Computed values

Calculations on heavily doped Ge (Fd-3m) with Cd substituting for 1.56% of the host atoms (6.8×10²⁰ cm⁻³) (periodic dopants in charge state q = 0, undoped lattice parameters from r2SCAN, w/o SOC, CB edge taken as E_c(L)) with LAK on r2SCAN geometries (remark: not checked against measurements) yield a Fermi level below the valence band edge (undoped host with as many holes in rigid bands) of 0.486 eV and a density of states at the Fermi level (undoped host with as many holes in rigid bands) of 4.9e+21 per eV per cm³. With HISS, we obtain for a nickel-on-germanium substitution (Ni_Ge) in rutile GeO₂ (spin state with total moment 1 μB for defect charge -1 and 2 μB for defect charge -2) (remark: such barriers missed their lab check, and real ones can be far lower) a classical capture barrier from the configuration-coordinate curves (electron capture at charge -1) of 0.33 eV, a Marcus capture barrier (electron capture at charge -1) of 0.37 eV and a Marcus capture barrier (hole capture at charge -2) of 0.36 eV. With HSE06 hybrid DFT, we obtain for Er on B's site in cubic BAs (space group F-43m) (remark: a charge may not be stable) a highest stable charge of 2 e. With HSE06 hybrid DFT, we obtain for a scandium-on-hafnium substitution paired with a gallium-on-hafnium substitution (Sc_Hf–Ga_Hf) in HfZrO₄ (hafnium zirconium oxide) (space group Pc, monoclinic) (polar orthorhombic phase, Hf and Zr in alternate (001) planes, charge -1, spin 1/2, about C1 symmetry, nucleus: Hf with 7 O at 2.03 to 2.31 Å, 4.7 Å from the atom with the most spin) (remark: this charge is never the stable one; the isotropic part lacks core polarization) a principal ¹⁷⁷Hf hyperfine value (smallest in size) of 2.90 MHz, a principal ¹⁷⁷Hf hyperfine value (middle in size) of 2.92 MHz and a principal ¹⁷⁷Hf hyperfine value (largest in size) of 5.41 MHz. With r2SCAN + one-dimensional multiphonon theory with HSE06 coupling, we obtain for an oxygen vacancy defect (v_O) in α-SnO (space group P4/nmm, tetragonal) (spin state with total moment 0 μB for defect charge +2 and 1 μB for defect charge +1) (remark: one charge is never the lowest (negative U); the carrier changes its orbital on the way; near or past the s-wave limit, so it only shows fast capture; such values missed their lab check badly, and real capture can be far faster) a direct multiphonon capture cross-section at 300 K (electron capture at charge +2) of 1.9e-13 cm². Calculations on an O atom (bonded to 1 In and 2 Ga; 3.97 Å from the defect) at an O vacancy holding one H (charge -1; as H on metal; the missing O was bonded to 3 Ga; nearest metals Ga at 1.6 Å, Ga at 1.8 Å, Ga at 2.5 Å, Ga at 3.4 Å and Ga at 3.6 Å) in a-In-Ga-O (cation ratio In:Ga = 1:5) with HSE06 on r2SCAN geometries (remark: such values missed their lab check; a learned potential made the glass; metals trap two of the electrons, and in HSE06 such forms are almost never as stable as charge +1) yield a quadrupole coupling C_Q of ¹⁷O of 6.17 MHz. With PBEsol on r2SCAN geometries, we obtain for an interstitial Au atom in amorphous hydrogenated silicon nitride, a-SiN:H, containing 20 at.% H (charge state q = +1, electron chemical potential at midgap, average over the cells' most stable sites) (remark: not checked against measurements; the glass is a bond-switching model; the guest binds to a flaw of the glass in some cells; this method may prefer other sites) a solution energy (against bulk Au) of 1.34 eV and a solution energy (against a free Au atom) of -2.39 eV. Calculations on the reaction Ge-Ge + H2S → Ge-SH + H-Ge of one molecule with one Ge-Ge bond in GeSe (amorphous) (at one 2.6 Å bond picked as typical, with the attacked Ge bonded to 3 Se and 1 Ge, and the leaving Ge to 2 Se and 1 Ge at angles of 94° and 103° to the bond, in the product) with r2SCAN+rVV10 (remark: a learned potential made the glass; the attacked bond doesn't fully break) yield a distance from the attacked Ge to the leaving Ge of 2.58 Å, a distance from the attacked Ge to the molecule's S of 2.31 Å, a distance from the molecule's S to the transferred H of 2.87 Å and a distance from the leaving Ge to the transferred H of 1.56 Å. With r2SCAN+rVV10, we obtain for the reaction As-Se + HCl → As-Cl + H-Se of one molecule with one As-Se bond in amorphous As2Se3 (at one 2.43 Å bond picked for a low transition state and for a low product, with the attacked As bonded to 3 Se, and the leaving Se to 2 As at an angle of 88° to the bond) (remark: a learned potential made the glass; the highest of 2 saddles; a higher saddle may lie on the way) a zero-point correction to the transition-state energy (relative to the free gas and the empty glass) of -0.01 eV. With ωB97X-D3(BJ), we obtain for the product complex of the gas-phase protolysis Co(Me-amd)2 + HCl → Co(Me-amd)Cl + HMe-amd (quartet; HMe-amd: N,N'-dimethylacetamidine, Me-amd: N,N'-dimethylacetamidinate) a H-N distance (bond that the reaction forms) of 1.02 Å and a H-N Mayer bond order (bond that the reaction forms) of 0.91. Calculations on a beryllium-on-aluminum substitution (Be_Al) in sapphire (Al₂O₃) (charge +2, C3 symmetry, atom: the defect's Be, with 3 O as neighbours) with r2SCAN meta-GGA (remark: the ground state's spin is unsure) yield an on-site force constant (stiffest axis, with all other atoms held) of 20.7 eV/Å², an on-site force constant (middle axis, with all other atoms held) of 20.5 eV/Å² and an on-site force constant (softest axis, with all other atoms held) of 5.89 eV/Å². With r2SCAN+rVV10, we obtain for polar orthorhombic (Pca21) ZrO2 with Si on 3.12% of the cation sites and Ti on 3.12% of the cation sites (stress-free, one quasi-random Zr30SiTiO64 cell, uniform polarization reversal with oxygen crossing the cation planes, through Pbcm) (remark: not checked against measurements; the polar phase is strongly distorted) a switching barrier of 137.2 meV per formula unit, an energy of the reversed state relative to the start, with the dopants left in place of 6.2 meV per formula unit and a spontaneous polarization (half the charge switched along c) of 78.5 μC/cm². Calculations on an ordered monolayer of the alkyne C12H5F17 (R-C≡CH → RCC* + ½ H2, R = 1H,1H,2H,2H-perfluorodecyl) on clean Cu(100) with r2SCAN+rVV10 on rev-vdW-DF2 geometries (remark: this kind of calculation missed its lab check) yield a packing density with the lowest energy per molecule (out of 2.25, 2.63 and 3.16) of 3.16 molecules/nm². With r2SCAN on r2SCAN+rVV10 geometries, we obtain for a free-standing ZrO₂ slab (parent phase: monoclinic P21/c, orientation: (1̄11), cation layers: 6) (bare, 1 Ce substituting Zr per 44 Å² of cell area, dopants in the first cation layer at the surface) (remark: not checked against measurements) a solution energy (taking up fluorite CeO2 and giving off monoclinic ZrO2) of -0.094 eV per Ce and a change on doping in the vacuum-level step (face near the dopants minus far face) of -0.38 eV. With PBE0-D3(BJ)//ωB97X-D3(BJ), we obtain for Si(CH₃)₄ + CH₃CH₂OH → Si(CH₃)₃(OCH₂CH₃) + CH₄ (gas-phase protonolysis) (remark: the same calculation in ωB97M-V missed its lab check on activation energies) an activation enthalpy at 298 K (from separated reactants, singlet path) of 181.6 kJ/mol. With harmonic transition-state theory on r2SCAN+rVV10//rev-vdW-DF2, we obtain for dissociation of adsorbed SiH₄ into SiH₃* and H* on Si-terminated CoSi₂(111) bearing 1.8 PF₃ per nm² (surface cell area 1.12 nm²) (remark: the same calculation in rev-vdW-DF2 missed its lab check on clean surfaces' barriers) a log10 of the forward rate constant in s⁻¹ (200 °C) of 7.8, a log10 of the forward rate constant in s⁻¹ (300 °C) of 8.6, a log10 of the forward rate constant in s⁻¹ (400 °C) of 9.1, a log10 of the backward rate constant in s⁻¹ (300 °C, per site at unit coverages) of -0.4 and a log10 of the reaction probability per collision from the gas (300 °C, if the layer doesn't block it) of -3.1. With transition-state theory on RPBE//r2SCAN+rVV10, we obtain for the reaction PH2C(CH3)3(g) → PHC(CH3)3* + H* (dissociative adsorption) at neighbouring atoms of two dimers in one row (bare Si and bare Si) on clean Si(001) 2×1 (2.36 nm² surface cell) (remark: r2SCAN+rVV10 missed its lab check on barriers; the path was followed in a higher electronic state) a log10 of the rate constant of crossing the barrier in s⁻¹ (from the adsorbed state, 400 °C) of 10.9, a log10 of the rate constant of crossing the barrier in s⁻¹ (from the adsorbed state, 600 °C) of 11.4 and a log10 of the rate constant of crossing the barrier in s⁻¹ (from the adsorbed state, 800 °C) of 11.7. Calculations on the reaction Ge-Se + HCl → Ge-Cl + H-Se of one molecule with one Ge-Se bond in amorphous GeSe2 (at one 2.5 Å bond picked for a low transition state, with the attacked Ge bonded to 3 Se, and the leaving Se to 2 Ge at an angle of 93° to the bond) with PBE0-D3(BJ) on r2SCAN+rVV10 geometries (remark: the same calculation in r2SCAN+rVV10 missed its lab check on reaction energies; a learned potential made the glass) yield a reaction energy (from the free gas and the empty glass, negative if favourable) of -0.14 eV. Calculations on an O atom (bonded to 2 Si at 1.60 to 1.61 Å with an angle of 150°; 2.4 Å from the defect's centre; 6.4 Å into the amorphous SiO2 from the other interface) at an O vacancy (charge 0; 5.9 Å into the amorphous SiO2 from the interface) in a stack of amorphous Al₂O₃ on an amorphous SiO₂ substrate with PBEsol ΔSCF on HSE06 geometries (remark: atoms' shifts narrowly missed their lab check; one small model of the interface) yield a core-level O 1s binding-energy shift (relative to the same atom without the defect) of -0.25 eV, an initial-state part of the O 1s shift (relative to the same atom without the defect) of 0.04 eV and a final-state (screening) part of the O 1s shift (relative to the same atom without the defect) of -0.29 eV. Calculations on titanium at an interstitial site (Tiᵢ) in hexagonal MoP (molybdenum phosphide) (space group P6̄m2, hexagonal) with PBEsol on r2SCAN geometries (remark: not checked against measurements) yield a solution energy (against bulk Ti) of 5.54 eV. With HSE06 hybrid DFT, we obtain for interstitial N in Al4Sb3As (space group P-43m) (an ordered alloy) a distance from the N atom to its nearest neighbour, Al (charge +1) of 1.84 Å, a distance from the N atom to its nearest neighbour, Al (charge 0) of 1.82 Å, a distance from the N atom to its nearest neighbour, Al (charge -1) of 1.79 Å and a distance from the N atom to its nearest neighbour, Al (charge -3) of 1.91 Å. With RPBE-D3//r2SCAN+rVV10, we obtain for SiMe3(NMe2) adsorbed on amorphous Ta2O5 with 4.7 OH per nm² (coverage 0.79 per nm², intact) (remark: not checked against measurements; one small patch, and a learned potential made the glass; the surface is metastable, as it has a lower form; at best metastable, as a reacted form is lower in r2SCAN+rVV10) an adsorption energy (negative if bound) of -1.26 eV. With PBE0-D3(BJ)//ωB97X-D3(BJ), we obtain for the Fe(CO)₃⁻ + PF₃ channel of dissociative attachment to Fe(CO)₃(PF₃) in the gas phase (remark: not checked against measurements; a ground state's spin is unsure) a thermochemical threshold energy at 0 K of -0.20 eV. With rev-vdW-DF2//r2SCAN+rVV10, we obtain for the reaction Mg* + F* + Al(CH3)3(g) → Mg(CH3)* + AlF(CH3)2(g) at a top Mg atom (originally bonded to 3 O and 3 F) on fluorinated MgO(111), with 13.1 F per nm² (1.22 nm² surface cell) (remark: not checked against measurements) a reaction energy of the ligand's uptake of 0.98 eV. Calculations on planar-constrained hexagonal h-AlN with 16.7% of the cations replaced by Mg and 16.7% by Si (epitaxial constraint: wurtzite-phase (0001), biaxial strain +2%, single quasirandom configuration, Al₃₂Mg₈Si₈N₄₈) with r2SCAN meta-GGA (remark: not checked against measurements) yield an energy relative to the wurtzite film of 307.3 meV per formula unit. With harmonic transition-state theory on optB88-vdW//rev-vdW-DF2, we obtain for the reaction Ni(CH2CHCH2)(Cp)* → Ni(cyclo[CCHCHCHCH])(CH2CHCH2)* + H* on Si-terminated NiSi2(111) precovered with 5.2 CH2CHCH2 per nm² (surface cell area 1.15 nm²) (remark: the same calculation in rev-vdW-DF2 missed its lab check on clean surfaces' barriers; the surface itself rearranges; the layer rearranges into a lower form than its reference; the layer has a lower arrangement that the search missed; the saddle has no imaginary mode on a rigid slab; counts from the reactant's rearranged layer; the search may have missed a lower arrangement of the layer; a lower path may have been missed; may be too fast, as any rise to the separated fragments isn't counted) a log10 of the forward rate constant in s⁻¹ (200 °C) of -14.7, a log10 of the forward rate constant in s⁻¹ (300 °C) of -10.1 and a log10 of the forward rate constant in s⁻¹ (400 °C) of -6.8. With ωB97M-V/C-PCM//B3LYP-D4, we obtain for the aqueous cleavage of the Zr-N bond of Zr(OH)3-NHZr(OH)3 (a cluster model of the oxidised surface of a nitride of Zr) by OH⁻ (3 further explicit waters, etchant at 1 mol/L, hydrolysis) (remark: this method missed its lab check; the metal has fewer neighbors than in many solids, so may react far more easily than its film; the metal may hold too few waters; ωB97M-V's barriers on metals are below measured ones; forms with a further bridge, which can be much lower, were left out) a Gibbs energy barrier at 25 °C (largest rise from the reactants or any minimum reached first) of 66.2 kJ/mol and a log10 of the Eyring rate per bond in s⁻¹ (25 °C, 1 mol/L of etchant) of 1.2. With optB88-vdW//rev-vdW-DF2, we obtain for Al(CH₃)₂Cl adsorbate on Al/Ni-terminated NiAl(110) with a preadsorbed dmap density of 2.4 nm⁻² (1.64 nm² cell, dmap: 1-dimethylamino-2-propoxide) (remark: the same calculation in rev-vdW-DF2 missed its lab check on clean surfaces; the layer has a lower arrangement that the search missed; the clean surface's cell may differ in width) a change in adsorption energy from the clean surface (positive if weaker) of 0.42 eV. Calculations on the gas-phase complex formed between NbF₅ and CH₃C(O)OH before protolysis releases HF and leaves Nb(CH₃C(O)O)F₄ (singlet spin state) with ωB97X-D3(BJ) yield a H-F distance (bond that the reaction forms) of 1.64 Å and a H-F Mayer bond order (bond that the reaction forms) of 0.09. With RPBE at r2SCAN's lattice, we obtain for hydrogen at an interstitial site paired with a magnesium-on-aluminum substitution (Hᵢ–Mg_Al) in rhombohedral LaAlO₃ (space group R3̄c, rhombohedral) (C1 geometry, q = -2) (remark: may depend on the cell's size and k-points) a mean distance from H to 2 La neighbours (for the defect's H) of 2.002 Å. Calculations on the gas-phase dissociative ionization e⁻ + Mn(EtCp)(OH) → Mn(OH)⁺ + EtCp + 2 e⁻ with ωB97M-V//ωB97X-D3(BJ) (remark: not checked against measurements) yield a thermochemical threshold energy at 0 K of 10.64 eV. Calculations on the reaction Ti(CH3)Cl3* → Ti(CH2)Cl3* + H* on Si-terminated C54-TiSi2(111) precovered with 10.3 Cl per nm² (1.36 nm² cell) with r2SCAN+rVV10//rev-vdW-DF2 (remark: the same calculation in rev-vdW-DF2 missed its lab check on clean surfaces' barriers; the layer has a lower arrangement that the search missed; the surface itself rearranges; counts from the reactant's rearranged layer; the top may be too high, as its layer is in a higher form than the reactant's; may include a further rebuilding of the surface) yield an energy of the transition state relative to the gas-phase reactant of 1.58 eV.